First-principles data

Experimentally, MnSe2 (P-3m1) has a saturation moment per atom of 1.3 μB (monolayer, film, approximate, MBE-grown on GaSe-seeded GaAs). Experimentally, MnSe2 (pyrite, Pa-3) has an ordered moment of 5 μB (for Mn).
Task: estimate the r²SCAN+rVV10 result for MnSe$_{2}$ (manganese diselenide) (space group Pnnm).
Answer: largest atomic moment 4.27 μB, magnetisation 0.00 T, size of the spin polarisation at Fermi level 0.0 % and lead of parallel spins over the best other order -40 meV per magnetic atom

Q: What does r²SCAN+U+rVV10 give for Fe2OBr4 (space group C2/m)?
A: The largest atomic moment is 3.50 μB, the magnetisation is 0.00 T and the lead of parallel spins over the best other order is -202 meV per magnetic atom.

Task: estimate the r²SCAN result for Co$_{3}$InN (space group Pm$\bar{3}$m).
Answer: largest atomic moment 1.09 μB, magnetisation 0.69 T, size of the spin polarisation at Fermi level 51 % and lead of parallel spins over the best other order 82 meV per magnetic atom

Q: What does r²SCAN+U give for Gd$_{3}$CrO$_{6}$ (space group R$\bar{3}$)?
A: The largest atomic moment is 6.84 μB, the magnetisation is 0.00 T and the lead of parallel spins over the best other order is -10 meV per magnetic atom.

Task: estimate the r²SCAN+U result for NiAlF$_{6}$ (space group R$\bar{3}$).
Answer: largest atomic moment 2.27 μB, magnetisation 0.00 T and lead of parallel spins over the best other order -3 meV per magnetic atom

Task: estimate the r²SCAN result for Zr3Nb2GaAl3 (space group P-3m1) (remark: the magnetic order is undecided).
Answer: largest atomic moment 0.23 μB, magnetisation 0.05 T, size of the spin polarisation at Fermi level 8 % and lead of parallel spins over the best other order 1 meV per magnetic atom

Q: What does r²SCAN+U give for RbNiPdF5 (space group Pmmm)?
A: The largest atomic moment is 1.74 μB, the magnetisation is 0.00 T and the lead of parallel spins over the best other order is -24 meV per magnetic atom.

Task: estimate the r²SCAN+U result for SrLaVO4 (space group I4mm).
Answer: largest atomic moment 1.42 μB, magnetisation 0.00 T and lead of parallel spins over the best other order -66 meV per magnetic atom

Task: estimate the r²SCAN+U result for Pr$_{4}$Co$_{3}$O$_{10}$ (space group I4/mmm) (remark: 4f moments left out).
Answer: largest atomic moment 2.20 μB, magnetisation 0.29 T, size of the spin polarisation at Fermi level 100 % and lead of parallel spins over the best other order 5 meV per magnetic atom

Task: estimate the GGA-PBE result for Mn$_{3}$FeP$_{4}$ (space group R3).
Answer: largest atomic moment 0.36 μB, magnetisation 0.13 T, size of the spin polarisation at Fermi level 100 % and lead of parallel spins over the best other order 3 meV per magnetic atom

Task: estimate the r²SCAN+U result for RaLaCo$_{2}$O$_{5}$ (space group C2/m) (remark: the magnetic order is undecided).
Answer: largest atomic moment 2.78 μB, magnetisation 0.09 T and lead of parallel spins over the best other order -171 meV per magnetic atom

Q: What does r²SCAN+U give for LiSrCoO$_{3}$ (space group P4/mmm)?
A: The largest atomic moment is 2.21 μB, the magnetisation is 0.08 T, the size of the spin polarisation at Fermi level is 25 % and the lead of parallel spins over the best other order is -6.6 meV per magnetic atom.

Task: estimate the r²SCAN+U result for gamma-trititanium pentoxide (space group C2/c).
Answer: largest atomic moment 0.61 μB and magnetisation 0.27 T

Task: estimate the r²SCAN result for AgAuF5 (space group C2/c).
Answer: largest atomic moment 0.39 μB, magnetisation 0.00 T and lead of parallel spins over the best other order -39 meV per magnetic atom

Q: What does r²SCAN give for Mn$_{2}$FeSi (space group P4/nmm)?
A: The largest atomic moment is 3.17 μB, the magnetisation is 0.34 T and the size of the spin polarisation at Fermi level is 34 %.

Task: estimate the r²SCAN result for monoclinic MnLi3H6 (space group P21/c, No. 14).
Answer: largest atomic moment 1.53 μB, magnetisation 0.30 T and lead of parallel spins over the best other order 4.5 meV per magnetic atom